DFT results

| compound | symmetry | system | theory | remark | result |
|---|---|---|---|---|---|
| FePt2Ni | P4/mmm, #123 | -2.25% strain applied along the [001] axis | rev-vdW-DF2 | - | DOS within ~0.2 eV of E_F 0.943 states/eV per atom; average v_F 3.068 10⁵ m/s; spin polarisation of the electronic states near the Fermi level -56.92 %; maximum spin magnetic moment on a single atom 3.085 μB; strain-induced change in total energy 3.671 meV per atom; uniaxial stress (tension positive) -3.699 GPa |
| Ba2AuP | R-3m, #166 | - | MACE-MPA-0 (machine-learned potential) | - | shear modulus (VRH average) 9.12 GPa; VRH-averaged elastic modulus E 24.26 GPa; relative energy E_rel (reference: Fm-3m structure) -6.20 meV per atom; Poisson's ratio (Hill) 0.329; isotropic aggregate V_P 2.542 km/s; polycrystalline transverse sound velocity 1.282 km/s |
| Zr3C2N | I4/mmm, #139 | - | HSE06 | - | lowest optical-branch frequency at the BZ center (negative for an imaginary mode) 190.0 cm⁻¹ |
| half-Heusler CuMgBi | F-43m, #216 | - | optB88-vdW | without LO-TO splitting | ω_max(Γ) 179 cm⁻¹ |